Computed values

Q: What does scalar-relativistic LDA give for a pair of neutral Cd and Ir atoms in vacuum (lowest state found, impact parameter b = 0, vs. E<sub>cm</sub>) (remark: not checked against measurements; lacks spin-orbit coupling, which matters here)?
A: The minimum interatomic separation R<sub>min</sub> in a collision at 1 eV is 2.001 Å, the minimum interatomic separation R<sub>min</sub> in a collision at 3 eV is 1.903 Å, the minimum interatomic separation R<sub>min</sub> in a collision at 10 eV is 1.722 Å, the minimum interatomic separation R<sub>min</sub> in a collision at 30 eV is 1.497 Å and the minimum interatomic separation R<sub>min</sub> in a collision at 100 eV is 1.229 Å.

Task: estimate the scalar-relativistic Hartree-Fock result for an isolated Tl⁰–Tl⁰ atom pair (lowest state found, impact parameter b = 0, vs. E<sub>cm</sub>) (remark: not checked against measurements).
Answer: minimum interatomic separation R<sub>min</sub> in a collision at 300 eV 1.079 Å, minimum interatomic separation R<sub>min</sub> in a collision at 1000 eV 0.815 Å and minimum interatomic separation R<sub>min</sub> in a collision at 3000 eV 0.609 Å

Q: What does scalar-relativistic PBE0 give for a pair of neutral Ar and Lu atoms in vacuum (lowest state found, impact parameter b = 0, vs. E<sub>cm</sub>) (remark: not checked against measurements)?
A: The minimum interatomic separation R<sub>min</sub> in a collision at 1 eV is 2.401 Å, the minimum interatomic separation R<sub>min</sub> in a collision at 3 eV is 2.054 Å, the minimum interatomic separation R<sub>min</sub> in a collision at 10 eV is 1.709 Å, the minimum interatomic separation R<sub>min</sub> in a collision at 30 eV is 1.402 Å, the minimum interatomic separation R<sub>min</sub> in a collision at 100 eV is 1.081 Å and the minimum interatomic separation R<sub>min</sub> in a collision at 300 eV is 0.827 Å.

Q: What does scalar-relativistic PBE0 give for a pair of neutral Y and Mo atoms in vacuum (lowest state found, impact parameter b = 0, vs. E<sub>cm</sub>) (remark: not checked against measurements)?
A: The minimum interatomic separation R<sub>min</sub> in a collision at 1 eV is 1.837 Å, the minimum interatomic separation R<sub>min</sub> in a collision at 3 eV is 1.743 Å, the minimum interatomic separation R<sub>min</sub> in a collision at 10 eV is 1.579 Å, the minimum interatomic separation R<sub>min</sub> in a collision at 30 eV is 1.384 Å, the minimum interatomic separation R<sub>min</sub> in a collision at 100 eV is 1.138 Å and the minimum interatomic separation R<sub>min</sub> in a collision at 300 eV is 0.906 Å.

Q: What does scalar-relativistic CCSD(T) give for a pair of neutral C and V atoms in vacuum (lowest state found, impact parameter b = 0, vs. E<sub>cm</sub>) (remark: not checked against measurements)?
A: The minimum interatomic separation R<sub>min</sub> in a collision at 1 eV is 1.223 Å, the minimum interatomic separation R<sub>min</sub> in a collision at 3 eV is 1.171 Å, the minimum interatomic separation R<sub>min</sub> in a collision at 10 eV is 1.056 Å, the minimum interatomic separation R<sub>min</sub> in a collision at 30 eV is 0.904 Å, the minimum interatomic separation R<sub>min</sub> in a collision at 100 eV is 0.706 Å and the minimum interatomic separation R<sub>min</sub> in a collision at 300 eV is 0.523 Å.

Task: estimate the scalar-relativistic MP2 result for a pair of neutral H and I atoms in vacuum (lowest state found, impact parameter b = 0, vs. E<sub>cm</sub>) (remark: not checked against measurements).
Answer: minimum interatomic separation R<sub>min</sub> in a collision at 1000 eV 0.2083 Å and minimum interatomic separation R<sub>min</sub> in a collision at 3000 eV 0.1112 Å

Q: What does scalar-relativistic Hartree-Fock give for a pair of neutral C and Mg atoms in vacuum (lowest state found, impact parameter b = 0, vs. E<sub>cm</sub>) (remark: not checked against measurements)?
A: The minimum interatomic separation R<sub>min</sub> in a collision at 1 eV is 1.582 Å, the minimum interatomic separation R<sub>min</sub> in a collision at 3 eV is 1.472 Å, the minimum interatomic separation R<sub>min</sub> in a collision at 10 eV is 1.262 Å, the minimum interatomic separation R<sub>min</sub> in a collision at 30 eV is 0.949 Å, the minimum interatomic separation R<sub>min</sub> in a collision at 100 eV is 0.648 Å and the minimum interatomic separation R<sub>min</sub> in a collision at 300 eV is 0.4497 Å.

Q: What does scalar-relativistic CCSD(T) give for an isolated pair of neutral B and Lu atoms (lowest electronic state found, head-on collision, by centre-of-mass energy) (remark: not checked against measurements)?
A: The minimum interatomic separation R<sub>min</sub> in a collision at 1 eV is 1.691 Å, the minimum interatomic separation R<sub>min</sub> in a collision at 3 eV is 1.549 Å, the minimum interatomic separation R<sub>min</sub> in a collision at 10 eV is 1.292 Å, the minimum interatomic separation R<sub>min</sub> in a collision at 30 eV is 1.056 Å, the minimum interatomic separation R<sub>min</sub> in a collision at 100 eV is 0.818 Å and the minimum interatomic separation R<sub>min</sub> in a collision at 300 eV is 0.606 Å.

Q: What does scalar-relativistic ωB97M-V give for a pair of neutral P and Tc atoms in vacuum (lowest state found, impact parameter b = 0, vs. E<sub>cm</sub>) (remark: not checked against measurements)?
A: The minimum interatomic separation R<sub>min</sub> in a collision at 1 eV is 1.643 Å, the minimum interatomic separation R<sub>min</sub> in a collision at 3 eV is 1.580 Å, the minimum interatomic separation R<sub>min</sub> in a collision at 10 eV is 1.442 Å, the minimum interatomic separation R<sub>min</sub> in a collision at 30 eV is 1.252 Å, the minimum interatomic separation R<sub>min</sub> in a collision at 100 eV is 1.006 Å and the minimum interatomic separation R<sub>min</sub> in a collision at 300 eV is 0.773 Å.

Task: estimate the scalar-relativistic Hartree-Fock result for an isolated pair of neutral Si and Ir atoms (lowest electronic state found, head-on collision, by centre-of-mass energy) (remark: not checked against measurements; lacks spin-orbit coupling, which matters here).
Answer: minimum interatomic separation R<sub>min</sub> in a collision at 1 eV 1.764 Å, minimum interatomic separation R<sub>min</sub> in a collision at 3 eV 1.675 Å, minimum interatomic separation R<sub>min</sub> in a collision at 10 eV 1.503 Å, minimum interatomic separation R<sub>min</sub> in a collision at 30 eV 1.293 Å, minimum interatomic separation R<sub>min</sub> in a collision at 100 eV 1.041 Å and minimum interatomic separation R<sub>min</sub> in a collision at 300 eV 0.806 Å

Q: What does scalar-relativistic CCSD(T) give for a pair of neutral Ca and Pd atoms in vacuum (lowest state found, impact parameter b = 0, vs. E<sub>cm</sub>) (remark: not checked against measurements)?
A: The minimum interatomic separation R<sub>min</sub> in a collision at 1 eV is 1.775 Å, the minimum interatomic separation R<sub>min</sub> in a collision at 3 eV is 1.676 Å, the minimum interatomic separation R<sub>min</sub> in a collision at 10 eV is 1.499 Å, the minimum interatomic separation R<sub>min</sub> in a collision at 30 eV is 1.289 Å, the minimum interatomic separation R<sub>min</sub> in a collision at 100 eV is 1.031 Å and the minimum interatomic separation R<sub>min</sub> in a collision at 300 eV is 0.808 Å.

Q: What does scalar-relativistic LDA give for a pair of neutral Cs and Ta atoms in vacuum (lowest state found, impact parameter b = 0, vs. E<sub>cm</sub>) (remark: not checked against measurements)?
A: The minimum interatomic separation R<sub>min</sub> in a collision at 300 eV is 1.008 Å, the minimum interatomic separation R<sub>min</sub> in a collision at 1000 eV is 0.752 Å and the minimum interatomic separation R<sub>min</sub> in a collision at 3000 eV is 0.554 Å.